isolated neutral Cl–Hf diatomic system, ΔE = E_pair − ΣE_atom, lowest electronic state identified; scalar-relativistic CCSD(T) (remark: not checked against measurements); energy relative to the separated atoms at R = 0.45 Å 2334.5 eV; energy relative to the separated atoms at R = 0.5 Å 1668.1 eV; energy relative to the separated atoms at R = 0.6 Å 906.6 eV; energy relative to the separated atoms at R = 0.7 Å 534.3 eV; energy relative to the separated atoms at R = 0.8 Å 328.9 eV; energy relative to the separated atoms at R = 0.9 Å 205.2 eV
isolated neutral Na–W diatomic system, ΔE = E_pair − ΣE_atom, lowest electronic state identified; scalar-relativistic LDA (remark: not checked against measurements); energy relative to the separated atoms at R = 0.6 Å 639.7 eV; energy relative to the separated atoms at R = 0.7 Å 364.9 eV; energy relative to the separated atoms at R = 0.8 Å 221.1 eV
an isolated pair of neutral W and Bi atoms, lowest electronic state found, relative to the separate atoms; scalar-relativistic r2SCAN (remark: not checked against measurements); energy relative to the separated atoms at R = 0.45 Å 8059.5 eV; energy relative to the separated atoms at R = 0.5 Å 5592.6 eV; energy relative to the separated atoms at R = 0.6 Å 2896.1 eV; energy relative to the separated atoms at R = 0.7 Å 1617.7 eV; energy relative to the separated atoms at R = 0.8 Å 945.3 eV; energy relative to the separated atoms at R = 0.9 Å 573.5 eV
isolated neutral Sc–In diatomic system, ΔE = E_pair − ΣE_atom, lowest electronic state identified; scalar-relativistic PBE0 (remark: not checked against measurements); energy relative to the separated atoms at R = 1.3 Å 47.40 eV; energy relative to the separated atoms at R = 1.4 Å 32.51 eV; energy relative to the separated atoms at R = 1.5 Å 22.40 eV; energy relative to the separated atoms at R = 1.6 Å 15.39 eV; energy relative to the separated atoms at R = 1.8 Å 7.068 eV; energy relative to the separated atoms at R = 2 Å 3.000 eV
isolated neutral Sn–Cs diatomic system, ΔE = E_pair − ΣE_atom, lowest electronic state identified; scalar-relativistic PBE0 (remark: not checked against measurements); energy relative to the separated atoms at R = 0.35 Å 9855.8 eV; energy relative to the separated atoms at R = 0.4 Å 6908.4 eV; energy relative to the separated atoms at R = 0.45 Å 4973.4 eV; energy relative to the separated atoms at R = 0.5 Å 3671.8 eV; energy relative to the separated atoms at R = 0.6 Å 2055.4 eV; energy relative to the separated atoms at R = 0.7 Å 1220.7 eV
isolated neutral Se–Sn diatomic system, ΔE = E_pair − ΣE_atom, lowest electronic state identified; scalar-relativistic ωB97M-V (remark: not checked against measurements); energy relative to the separated atoms at R = 1.3 Å 50.63 eV; energy relative to the separated atoms at R = 1.4 Å 32.22 eV; energy relative to the separated atoms at R = 1.5 Å 19.72 eV; energy relative to the separated atoms at R = 1.6 Å 11.16 eV; energy relative to the separated atoms at R = 1.8 Å 1.376 eV; energy relative to the separated atoms at R = 2 Å -2.826 eV
isolated neutral Mn–I diatomic system, ΔE = E_pair − ΣE_atom, lowest electronic state identified; scalar-relativistic r2SCAN (remark: not checked against measurements); energy relative to the separated atoms at R = 0.7 Å 648.7 eV; energy relative to the separated atoms at R = 0.8 Å 403.7 eV; energy relative to the separated atoms at R = 0.9 Å 260.3 eV; energy relative to the separated atoms at R = 1 Å 169.3 eV; energy relative to the separated atoms at R = 1.1 Å 108.9 eV; energy relative to the separated atoms at R = 1.2 Å 71.69 eV
isolated neutral Si–Zr diatomic system, ΔE = E_pair − ΣE_atom, lowest electronic state identified; scalar-relativistic CCSD(T) (remark: not checked against measurements); energy relative to the separated atoms at R = 0.6 Å 622.9 eV; energy relative to the separated atoms at R = 0.7 Å 381.1 eV; energy relative to the separated atoms at R = 0.8 Å 249.5 eV; energy relative to the separated atoms at R = 0.9 Å 167.6 eV; energy relative to the separated atoms at R = 1 Å 110.5 eV; energy relative to the separated atoms at R = 1.1 Å 71.98 eV
isolated neutral Ge–Os diatomic system, ΔE = E_pair − ΣE_atom, lowest electronic state identified; scalar-relativistic r2SCAN (remark: not checked against measurements; lacks spin-orbit coupling, which matters here); energy relative to the separated atoms at R = 1 Å 180.9 eV; energy relative to the separated atoms at R = 1.1 Å 113.0 eV; energy relative to the separated atoms at R = 1.2 Å 70.88 eV; energy relative to the separated atoms at R = 1.3 Å 44.36 eV; energy relative to the separated atoms at R = 1.4 Å 26.72 eV; energy relative to the separated atoms at R = 1.5 Å 15.12 eV
an isolated pair of neutral C and Ni atoms, lowest electronic state found, relative to the separate atoms; scalar-relativistic CCSD(T) (remark: not checked against measurements); energy relative to the separated atoms at R = 1.4 Å -2.996 eV
isolated neutral He–S diatomic system, ΔE = E_pair − ΣE_atom, lowest electronic state identified; scalar-relativistic PBE0 (remark: not checked against measurements); energy relative to the separated atoms at R = 0.05 Å 6613.7 eV; energy relative to the separated atoms at R = 0.07 Å 4238.7 eV; energy relative to the separated atoms at R = 0.1 Å 2536.3 eV; energy relative to the separated atoms at R = 0.125 Å 1787.6 eV; energy relative to the separated atoms at R = 0.15 Å 1321.0 eV; energy relative to the separated atoms at R = 0.2 Å 800.3 eV
an isolated pair of neutral Na and Nb atoms, lowest electronic state found, relative to the separate atoms; scalar-relativistic r2SCAN (remark: not checked against measurements); energy relative to the separated atoms at R = 1.1 Å 57.58 eV; energy relative to the separated atoms at R = 1.2 Å 38.49 eV; energy relative to the separated atoms at R = 1.3 Å 25.63 eV; energy relative to the separated atoms at R = 1.4 Å 17.10 eV; energy relative to the separated atoms at R = 1.5 Å 11.51 eV; energy relative to the separated atoms at R = 1.6 Å 7.863 eV
isolated neutral Ar–W diatomic system, ΔE = E_pair − ΣE_atom, lowest electronic state identified; scalar-relativistic Hartree-Fock (remark: not checked against measurements); energy relative to the separated atoms at R = 0.7 Å 592.4 eV; energy relative to the separated atoms at R = 0.8 Å 364.9 eV; energy relative to the separated atoms at R = 0.9 Å 229.3 eV
isolated neutral B–Ga diatomic system, ΔE = E_pair − ΣE_atom, lowest electronic state identified; scalar-relativistic PBE0 (remark: not checked against measurements); energy relative to the separated atoms at R = 0.35 Å 885.4 eV; energy relative to the separated atoms at R = 0.4 Å 641.6 eV; energy relative to the separated atoms at R = 0.45 Å 469.8 eV; energy relative to the separated atoms at R = 0.5 Å 344.4 eV; energy relative to the separated atoms at R = 0.6 Å 188.5 eV; energy relative to the separated atoms at R = 0.7 Å 109.5 eV
isolated neutral Tc–Au diatomic system, ΔE = E_pair − ΣE_atom, lowest electronic state identified; scalar-relativistic Hartree-Fock (remark: not checked against measurements); energy relative to the separated atoms at R = 1.5 Å 31.94 eV; energy relative to the separated atoms at R = 1.6 Å 21.72 eV; energy relative to the separated atoms at R = 1.8 Å 9.270 eV; energy relative to the separated atoms at R = 2 Å 3.242 eV; energy relative to the separated atoms at R = 2.2 Å 0.489 eV
isolated neutral N–Pd diatomic system, ΔE = E_pair − ΣE_atom, lowest electronic state identified; scalar-relativistic PBE0 (remark: not checked against measurements); energy relative to the separated atoms at R = 1.6 Å -1.559 eV
isolated neutral P–Ti diatomic system, ΔE = E_pair − ΣE_atom, lowest electronic state identified; scalar-relativistic MP2 (remark: not checked against measurements; less sure, as one determinant describes the pair poorly); energy relative to the separated atoms at R = 1.6 Å 2.301 eV; energy relative to the separated atoms at R = 2 Å -1.175 eV
isolated neutral N–Ar diatomic system, ΔE = E_pair − ΣE_atom, lowest electronic state identified; scalar-relativistic LDA (remark: not checked against measurements); energy relative to the separated atoms at R = 0.35 Å 854.5 eV; energy relative to the separated atoms at R = 0.4 Å 614.4 eV; energy relative to the separated atoms at R = 0.45 Å 458.4 eV; energy relative to the separated atoms at R = 0.5 Å 352.6 eV; energy relative to the separated atoms at R = 0.6 Å 216.3 eV; energy relative to the separated atoms at R = 0.7 Å 126.8 eV
an isolated pair of neutral F and Mn atoms, lowest electronic state found, relative to the separate atoms; scalar-relativistic CCSD(T) (remark: not checked against measurements); energy relative to the separated atoms at R = 0.9 Å 49.11 eV; energy relative to the separated atoms at R = 1 Å 30.06 eV; energy relative to the separated atoms at R = 1.1 Å 17.46 eV; energy relative to the separated atoms at R = 1.2 Å 8.422 eV; energy relative to the separated atoms at R = 1.3 Å 2.892 eV; energy relative to the separated atoms at R = 1.4 Å -0.391 eV
isolated neutral Ga–Sn diatomic system, ΔE = E_pair − ΣE_atom, lowest electronic state identified; scalar-relativistic Hartree-Fock (remark: not checked against measurements); energy relative to the separated atoms at R = 0.3 Å 9498.6 eV; energy relative to the separated atoms at R = 0.35 Å 6374.2 eV; energy relative to the separated atoms at R = 0.4 Å 4489.9 eV; energy relative to the separated atoms at R = 0.45 Å 3197.2 eV; energy relative to the separated atoms at R = 0.5 Å 2273.7 eV; energy relative to the separated atoms at R = 0.6 Å 1237.5 eV
isolated neutral Be–I diatomic system, ΔE = E_pair − ΣE_atom, lowest electronic state identified; scalar-relativistic LDA (remark: not checked against measurements); energy relative to the separated atoms at R = 0.45 Å 646.7 eV; energy relative to the separated atoms at R = 0.5 Å 490.7 eV; energy relative to the separated atoms at R = 0.6 Å 289.5 eV; energy relative to the separated atoms at R = 0.7 Å 176.0 eV; energy relative to the separated atoms at R = 0.8 Å 111.3 eV; energy relative to the separated atoms at R = 0.9 Å 73.16 eV
isolated neutral Cl–Ta diatomic system, ΔE = E_pair − ΣE_atom, lowest electronic state identified; scalar-relativistic MP2 (remark: not checked against measurements); energy relative to the separated atoms at R = 0.9 Å 204.0 eV
isolated neutral Fe–Ta diatomic system, ΔE = E_pair − ΣE_atom, lowest electronic state identified; scalar-relativistic CCSD(T) (remark: not checked against measurements); energy relative to the separated atoms at R = 0.35 Å 6892.3 eV; energy relative to the separated atoms at R = 0.4 Å 4654.8 eV; energy relative to the separated atoms at R = 0.8 Å 370.5 eV; energy relative to the separated atoms at R = 0.9 Å 208.9 eV
isolated neutral Ne–Cu diatomic system, ΔE = E_pair − ΣE_atom, lowest electronic state identified; scalar-relativistic r2SCAN (remark: not checked against measurements); energy relative to the separated atoms at R = 1.6 Å 2.127 eV; energy relative to the separated atoms at R = 1.8 Å 0.902 eV; energy relative to the separated atoms at R = 2 Å 0.424 eV; energy relative to the separated atoms at R = 2.2 Å 0.212 eV; energy relative to the separated atoms at R = 2.4 Å 0.107 eV; energy relative to the separated atoms at R = 2.6 Å 0.051 eV
isolated neutral Li–Zn diatomic system, ΔE = E_pair − ΣE_atom, lowest electronic state identified; scalar-relativistic LDA (remark: not checked against measurements); energy relative to the separated atoms at R = 1.3 Å 6.460 eV; energy relative to the separated atoms at R = 1.4 Å 4.676 eV; energy relative to the separated atoms at R = 1.5 Å 3.379 eV; energy relative to the separated atoms at R = 1.6 Å 2.431 eV; energy relative to the separated atoms at R = 1.8 Å 1.255 eV; energy relative to the separated atoms at R = 2 Å 0.444 eV
isolated neutral Pd–Lu diatomic system, ΔE = E_pair − ΣE_atom, lowest electronic state identified; scalar-relativistic Hartree-Fock (remark: not checked against measurements); energy relative to the separated atoms at R = 1.4 Å 32.64 eV; energy relative to the separated atoms at R = 1.5 Å 20.01 eV; energy relative to the separated atoms at R = 1.6 Å 11.87 eV; energy relative to the separated atoms at R = 1.8 Å 3.497 eV; energy relative to the separated atoms at R = 2 Å 0.254 eV; energy relative to the separated atoms at R = 2.2 Å -0.912 eV
isolated neutral Ne–Rh diatomic system, ΔE = E_pair − ΣE_atom, lowest electronic state identified; scalar-relativistic CCSD(T) (remark: not checked against measurements; less sure, as one determinant describes the pair poorly); energy relative to the separated atoms at R = 0.9 Å 110.5 eV; energy relative to the separated atoms at R = 1.6 Å 4.762 eV; energy relative to the separated atoms at R = 1.8 Å 2.134 eV
isolated neutral Mg–Ag diatomic system, ΔE = E_pair − ΣE_atom, lowest electronic state identified; scalar-relativistic ωB97M-V (remark: not checked against measurements); energy relative to the separated atoms at R = 1.8 Å 2.895 eV; energy relative to the separated atoms at R = 2 Å 0.856 eV; energy relative to the separated atoms at R = 2.2 Å -0.093 eV; energy relative to the separated atoms at R = 2.4 Å -0.491 eV
an isolated pair of neutral Sc and Zr atoms, lowest electronic state found, relative to the separate atoms; scalar-relativistic PBE0 (remark: not checked against measurements); energy relative to the separated atoms at R = 1.2 Å 50.32 eV; energy relative to the separated atoms at R = 1.3 Å 31.91 eV; energy relative to the separated atoms at R = 1.4 Å 19.81 eV; energy relative to the separated atoms at R = 1.5 Å 11.68 eV; energy relative to the separated atoms at R = 1.6 Å 6.329 eV; energy relative to the separated atoms at R = 1.8 Å 0.976 eV
an isolated pair of neutral Mg and Ni atoms, lowest electronic state found, relative to the separate atoms; scalar-relativistic ωB97M-V (remark: not checked against measurements); energy relative to the separated atoms at R = 0.45 Å 903.4 eV; energy relative to the separated atoms at R = 0.5 Å 663.5 eV; energy relative to the separated atoms at R = 0.6 Å 381.3 eV; energy relative to the separated atoms at R = 0.7 Å 232.1 eV; energy relative to the separated atoms at R = 0.8 Å 142.0 eV; energy relative to the separated atoms at R = 0.9 Å 85.92 eV
isolated neutral S–Y diatomic system, ΔE = E_pair − ΣE_atom, lowest electronic state identified; scalar-relativistic PBE0 (remark: not checked against measurements); energy relative to the separated atoms at R = 1.1 Å 77.26 eV; energy relative to the separated atoms at R = 1.2 Å 50.36 eV; energy relative to the separated atoms at R = 1.3 Å 32.93 eV; energy relative to the separated atoms at R = 1.4 Å 20.71 eV; energy relative to the separated atoms at R = 1.5 Å 12.17 eV; energy relative to the separated atoms at R = 1.6 Å 6.005 eV
isolated neutral I–Ba diatomic system, ΔE = E_pair − ΣE_atom, lowest electronic state identified; scalar-relativistic PBE0 (remark: not checked against measurements); energy relative to the separated atoms at R = 1.4 Å 85.29 eV; energy relative to the separated atoms at R = 1.5 Å 61.33 eV; energy relative to the separated atoms at R = 1.6 Å 44.54 eV; energy relative to the separated atoms at R = 1.8 Å 22.13 eV; energy relative to the separated atoms at R = 2 Å 9.552 eV; energy relative to the separated atoms at R = 2.2 Å 2.819 eV